First-principles data

- niobium dioxychloride [I4, no. 79], no spin: r2SCAN+rVV10 mean atomic volume 19.8 Å3/atom